DFT results

Q: What does r2SCAN on r2SCAN+rVV10 geometries give for a C atom (in C5H5; bonded to H and 2 C; one of 4 alike) of the adsorbed product of the step Si-H* + CoCp2 → Si-C5H5* + CoH(C5H5) on H-terminated Si(100)-(2×1) (one H per dimer atom) (coverage 0.85 per nm²) (remark: the product may have lower forms)?
A: The Q_Bader of C (ground state) is -0.13 e, the final-state Bader charge of C, including the core-hole charge is -1.23 e, the increase in the adsorbate's Bader electron population with the core hole (an overestimate of the charge transfer) is 0.22 and the difference between the highest and lowest initial-state C 1s shifts of like atoms is 0.15 eV.